First-principles data

When an In atom (bonded to 5 O at 2.05 to 2.39 Å) in a-InGaZnO4 (cooling rate 270 K/ps) (defect-free, melt-quenched sample 5) is calculated with DFT (r2SCAN) (remark: such values missed their lab check, which had only other elements; a learned potential made the glass), the quadrupole coupling C_Q of ¹¹⁵In is 350 MHz and the field-gradient asymmetry η is 0.45.

We ran LAK on r2SCAN geometries on an In atom (bonded to 5 O; 3.65 Å from the defect) at interstitial H (charge -1; as a hydroxyl; nearest metals Ga at 2.4 Å, In at 2.6 Å, In at 2.7 Å, Zn at 3.3 Å and In at 3.6 Å) in amorphous mixed oxide of indium, gallium and zinc in the atomic proportions 3:1:2 (remark: such values missed their lab check, which had only other elements; a learned potential made the glass; it may ionize in a larger cell; metals trap two of the electrons, and in HSE06 such forms are almost never as stable as charge +1) and found that its quadrupole coupling C_Q of ¹¹⁵In is 179 MHz.